Calculated properties

BEEF-vdW predicts that monoclinic In2ScSiS2 in C2/c (at 2 GPa) has a mean atomic volume of 22.2 Å^3/atom.

PBEsol+D3 gives monoclinic Al2CaSrO5 in Cm an effective mass of electrons of 0.43 m_0.

LDA gives C2Cl4N3P in Cmcm (remark: without LO-TO splitting) an ω_max(Γ) of 1561 1/cm.

SevenNet-l3i5 (machine-learned potential) predicts that rhombohedral SbNiF6 in R-3 (at 3 GPa) has a mean atomic volume of 13.0 Å^3/atom.